{"compound": "Hf6C5", "space_group": "R-3m", "system": "neutral carbon vacancy (5-fold site), 33-atom cell", "method": "r²SCAN", "density of states within about 0.4 eV of the Fermi level [states/eV per atom]": 0.329}
{"compound": "Al3Ga2PdMg3", "space_group": "P31m", "system": "neutral gallium vacancy, 27-atom cell, from the pure elements", "method": "rMS-RPBEl", "remark": "doubtful: it includes the strain energy of another functional's geometry", "defect formation energy [eV]": 1.2}
{"compound": "NiPtCoFe", "space_group": "R3m", "method": "r²SCAN", "remark": "without LO-TO splitting", "top optical phonon [cm⁻¹]": 255}
{"compound": "RbBeF3", "space_group": "P212121", "system": "neutral F vacancy (site 1 of 3), 40-atom cell, from the pure elements", "method": "SevenNet-l3i5 (machine-learned potential)", "defect formation energy [eV]": 4.8}
{"compound": "Sc2AgGa", "space_group": "Fm-3m", "system": "Pt substituting for Ga, 1 in 8", "method": "r²SCAN", "substitution energy [eV]": -1.3}
{"compound": "V5S8", "space_group": "C2/m", "system": "vanadium-site molybdenum (site 2 of 3), 1 in 10", "method": "vdW-DF2", "remark": "doubtful: the cells may be in different spin or electronic states, so their differences needn't come from the stated change", "net spin moment of the cell [μB]": 10.04}
{"compound": "ZnPt5Co4", "space_group": "P4/mmm", "method": "PBEsol", "energy of formation [eV per atom]": -0.2}
{"compound": "RhIrTi4", "space_group": "P4/mmm", "system": "(101) surface plane, 11.6 Å film", "method": "PBEsol", "density of states within about 0.2 eV of the Fermi level [states/eV per atom]": 0.797}
{"compound": "Ca2AlBiO6", "space_group": "P21/c", "method": "MACE-MPA-0+D3(BJ) (machine-learned potential)", "remark": "without LO-TO splitting", "top optical phonon [cm⁻¹]": 643}
{"compound": "SnMg7", "space_group": "I4/mmm", "method": "optB88-vdW", "remark": "doubtful: it includes the strain energy of another functional's geometry", "energy of formation [eV per atom]": -0.1}
{"compound": "Al3ZnNb2", "space_group": "P6_3/mmc", "system": "(10-10) surface plane, 13.3 Å film", "method": "HSE06", "density of states within about 0.2 eV of the Fermi level [states/eV per atom]": 0.359}
{"compound": "ordered Sn0.2Ge0.8Se0.4Te0.6", "space_group": "R3m", "system": "(11-20) surface plane, 6.2 Å film", "method": "MS-PBEl", "remark": "doubtful: the cell's symmetry or starting geometry may have kept it from a lower structure", "computed smallest direct gap [eV]": 0.829}
{"compound": "AgAu4Mn", "space_group": "P4/mmm", "system": "manganese-site molybdenum, 1 in 4", "method": "AM05", "remark": "not the ground state", "density of states within about 0.4 eV of the Fermi level [states/eV per atom]": 0.505, "spin polarisation near the Fermi level [%]": -6.67, "net spin moment of the cell [μB]": 13.82, "largest spin moment on one atom [μB]": 4.046}
{"compound": "Ga2MoTi2", "space_group": "P4/mbm", "method": "HSE06", "density of states within about 0.4 eV of the Fermi level [states/eV per atom]": 0.474}
{"compound": "Co2Cu2Al", "space_group": "R-3m", "method": "r²SCAN", "elastic constant C33 [GPa]": 369.5, "elastic constant C44 [GPa]": 68.88, "Poisson's ratio (Hill average)": 0.303, "longitudinal speed of sound in a polycrystal [km/s]": 6.108, "transverse speed of sound in a polycrystal [km/s]": 3.249, "elastic Debye temperature [K]": 482.2}
{"compound": "Ni8N", "space_group": "Fm-3m", "system": "(111) surface plane, 12.3 Å film", "method": "optPBE-vdW", "density of states within about 0.2 eV of the Fermi level [states/eV per atom]": 1.502, "spin polarisation near the Fermi level [%]": -43.62, "largest spin moment on one atom [μB]": 0.673}